Simulation summary

Hf3P2 (Pnma) by r²SCAN -> density of states within about 0.4 eV of the Fermi level 0.407 states/eV per atom
cubic AlAs, neutral interstitial lithium (Li_i), 54-atom cell, Al-rich by LAK (remark: doubtful: it includes the strain energy of another functional's geometry) -> formation energy 0.96 eV